Computed values

DFT (PBEsol) run on Rh (space group Fm-3m), Ta on Rh's site (remark: this method missed its lab check) finished: relaxation volume = 3.5 Å³, slope of the formation energy with tensile biaxial strain in the (111) plane = -96 meV/%, slope of the formation energy with tensile strain under uniaxial stress along [100] = -25 meV/%
LAK on r²SCAN geometries run on amorphous oxide of In and Ga in the atomic ratio 1:1, Ga atom (bonded to 4 O; 3.05 Å from the defect) at an O vacancy (charge +2; the missing O was bonded to 2 In and 1 Ga; nearest metals In at 2.1 Å, In at 2.7 Å, Ga at 3.0 Å, Ga at 3.1 Å and Ga at 3.2 Å) (remark: such values missed their lab check; a learned potential made the glass; includes a lasting rearrangement of the glass) finished: quadrupole coupling C_Q of ⁷¹Ga = -15.0 MHz
HISS run on interstitial chlorine in amorphous indium gallium zinc oxide (In:Ga:Zn = 1:1:4), site where it sits as a chloride ion in charge state -1, Cl bonded to two Zn atoms at 2.38 and 2.83 Å, E_F at the CBM, relative to ½Cl₂ (remark: a learned potential made the glass; not checked against measurements; one site in one model) finished: formation energy (charge -1) = -2.00 eV
r²SCAN+rVV10 run on amorphous SiO2, one triplet O2 molecule, at one cell's lowest site, centred 3.11 Å from the nearest atom of the undisturbed glass, closest contact O to O 3.08 Å, at rest (remark: a learned potential made the glass; the search can miss sites where the gas takes an electron or reacts) finished: Bader charge of the molecule = -0.01 e, share of the free molecule's spin that stays on it = 0.99, bond length in the molecule = 1.225 Å, largest displacement of an atom of the glass = 0.03 Å, strain energy of the glass = 0.00 eV
harmonic transition-state theory on rev-vdW-DF2 run on splitting of CHCCHCC* into co-products CCHCC* and CH* on the (0001) face of ruthenium (remark: this method missed its lab check on barriers) finished: log10 of the forward rate constant in s⁻¹ (200 °C) = 0.9, log10 of the forward rate constant in s⁻¹ (300 °C) = 3.1, log10 of the forward rate constant in s⁻¹ (400 °C) = 4.7, log10 of the backward rate constant in s⁻¹ (300 °C, per site at unit coverages) = 3.0
DFT (r2SCAN) run on a-In–Ga–Zn–O with cation ratio In:Ga:Zn = 2:1:3, In atom (neighbours O at 2.08, 2.08, 2.12, 2.15 and 2.33 Å; nearest metal Ga at 3.00 Å; 4.99 Å from the defect) at an O vacancy (charge +1; the missing O was bonded to 1 In and 2 Zn; nearest metals Zn at 1.5 Å, In at 2.0 Å, Zn at 2.6 Å, Zn at 3.3 Å and Zn at 3.4 Å) (remark: a learned potential made the glass; it may ionize in a larger cell; this form is never the stable one in HSE06) finished: net s spin on the atom (in its PAW sphere) = 0.003 electrons, net p spin on the atom (in its PAW sphere) = 0.001 electrons, net d spin on the atom (in its PAW sphere) = 0.000 electrons
HSE06 (partly with r²SCAN force constants) + T-matrix and Boltzmann transport run on MgO, Pt at the Mg position (Pt_Mg), charge state 0, 2 unpaired spins, defect concentration 1e20 cm⁻³, at 300 K in the relaxation time approximation (remark: the same calculation in r2SCAN missed its lab check; leaves out scattering by the defect's spin or reorientation) finished: phonon frequency (below which 50% of the heat is carried) = 7.2 THz, phonon mean free path (below which 50% of the heat is carried) = 21 nm
r²SCAN+rVV10 run on NH₃ on Si(100)(2×1) with a single NH₂ and a single H on each dimer, the NH₂ groups aligned on one side of the row, 0.85 intact molecules per nm² finished: net Bader charge on the adsorbate = 0.01 e, vacuum level shift on adsorption = -0.13 eV
HSE06 on r²SCAN+rVV10 geometries run on cation-deficient wurtzite AlN with 2.08% of cation sites vacant to compensate O on 6.25% of anion sites, 0% biaxially strained (0001) film, modeled with a cell of Al₄₇N₄₅O₃ (remark: this method missed its lab check) finished: calculated band gap (counting any defect levels) = 4.64 eV
r²SCAN+rVV10 run on Pt adatom on a free-standing 1T-PtS₂ monolayer with a nearest-neighbour S divacancy across the layer, one vacancy in the top and one in the bottom face, at the highest point of the minimum-energy path through the sheet finished: deformation energy of the sheet = 3.21 eV
r²SCAN-D4/SMD//B3LYP-D4 with no outer waters and a literature proton hydration energy run on aqueous-phase conversion of [InF₂(H₂O)₄]⁺ to [InF₂(OH)(H₂O)₃] with release of H⁺ (remark: the same calculation in ωB97M-V/SMD missed its lab check; the method's mean absolute error on like measurements is 4.0 log units; a structure keeps a stray imaginary mode) finished: pKa at 25 °C = 4.0
DFT (r2SCAN) run on Al substituting for Si at the (101) twin boundary in MnP-type NiSi, one solute atom per 1.01 nm² (remark: not checked against measurements; the fracture surfaces are metastable) finished: Rice-Wang change in the work of separation per solute atom (negative if embrittling) (solute at its most stable site on either fracture surface) = 0.11 eV, change in the work of separation per area (solute at its most stable site on either fracture surface) = 0.02 J/m², free-surface segregation energy from a substitutional site in bulk NiSi (negative if bound) (solute at its most stable site on either fracture surface) = -0.04 eV